## RhPt₃Bi₄ [P2/m, monoclinic]
DFT-r2SCAN results
elastic constant (C44): 26.4 GPa
elastic constant (C55): 34.8 GPa
elastic constant (C66): 36.0 GPa
elastic constant (C15): 0.0 GPa
elastic constant (C25): 0.2 GPa
elastic constant (C35): 0.4 GPa

## Li₃YPu₂S₆ [C2/m, monoclinic]
DFT-r2SCAN results
mean Bader charge (Li): 0.91 e
mean Bader charge (Y): 2.01 e
mean Bader charge (Pu): 1.81 e
mean Bader charge (S): -1.39 e

## cubic Laves phase CeAl₂
DFT-r2SCAN results
states at the Fermi level per eV per atom of its element (Ce 5d): 0.75
states at the Fermi level per eV per atom of its element (Ce 4f): 1.48
states at the Fermi level per eV per atom of its element (Al 3p): 0.29

## C₁₂H₁₂ClNO₃ [P1̄, triclinic]
r2SCAN+rVV10 results
bulk over shear modulus: 2.42
longitudinal sound speed: 3.80 km/s
transverse sound speed: 1.96 km/s
mean sound speed: 2.20 km/s
Debye temperature: 308 K
minimum lattice thermal conductivity: 0.95 W/(m K)

## C₉H₃BrOS₂ [P1̄, triclinic]
r2SCAN+rVV10 results
volume: 13.4 Å³/atom

## TaWS₄ [Amm2, orthorhombic]
r2SCAN+rVV10 results
states at Fermi level with spin-orbit coupling: 0.35 per eV per atom
cohesive energy with spin-orbit coupling: 5.73 eV/atom

## Ce2Ni2Sn [Immm]
DFT-r2SCAN results
calculated band gap with spin-orbit coupling: 0.00 eV

## Na₂PdIrF₈ [P1̄, triclinic]
DFT-r2SCAN results
mean Bader charge (Na): 0.92 e
mean Bader charge (Pd): 1.16 e
mean Bader charge (Ir): 2.18 e
mean Bader charge (F): -0.65 e

## Ru₂O₂F₃ [C2/c, monoclinic]
DFT-r2SCAN results
quadrupole coupling size (O): 7.33 MHz
highest NQR line (O): 2.19 MHz

## pyrochlore Dy₂Sn₂O₇
DFT-r2SCAN results
electron density of states mass: 0.35 m_e
effective density of conduction states at 300 K: 5.3e+18 per cm³
distance to the next conduction band: 1.68 eV
hole mass: 1.9 m_e
hole density of states mass: 4.4 m_e
effective density of valence states at 300 K: 2.4e+20 per cm³

## SrNiSn₃ [Cmmm, orthorhombic]
DFT-r2SCAN results
absorption of a small sphere in water (400 to 700 nm): 16 μm²/μm³
absorption of a small sphere in water (700 to 1350 nm): 6.9 μm²/μm³

## Pt₁₂Zn₃Ge [P4/mmm, tetragonal]
DFT-r2SCAN results
bulk modulus: 235 GPa